{"formula": "hexagonal UPtGa", "sg": "P-62m", "xc": "GGA-PBEsol", "density of states N(E) averaged over approximately E_F ± 0.2 eV [states/eV per atom]": 1.690, "spin polarisation of the electronic states near the Fermi level [%]": 71.85, "Voigt–Reuss–Hill shear modulus [GPa]": 52.28, "Young's modulus E in the Hill approximation [GPa]": 140.4, "C11 [GPa]": 195.4, "C12 [GPa]": 95.17}
{"formula": "tetragonal CdB2O4", "sg": "I4/m", "case": "-3.6% uniaxial strain along [001]", "xc": "HSE", "a [Å]": 6.050, "cell length c [Å]": 3.904, "density ρ [g cm⁻³]": 4.602, "avg. NN distance r_NN [Å]": 1.572, "shortest center-to-vertex distance in the B coordination polyhedron [Å]": 1.463, "largest B–ligand distance in the first coordination shell [Å]": 1.463}
{"formula": "tetragonal Fe5Pb2Ge", "sg": "I4/mmm", "xc": "GGA-PBEsol", "density of states N(E) averaged over approximately E_F ± 0.2 eV [states/eV per atom]": 1.107, "spin polarisation of the electronic states near the Fermi level [%]": -53.96, "largest local spin magnetic moment μ_spin [μB]": 2.564}
{"formula": "NaBa2Sr2B3N6", "sg": "Fmmm", "xc": "HSE", "density ρ [g cm⁻³]": 4.276, "avg. NN distance r_NN [Å]": 1.838, "a [Å]": 7.704, "b-axis lattice constant [Å]": 10.57, "cell length c [Å]": 11.24, "mean Ba-site bond distance (CN = 6) [Å]": 2.873}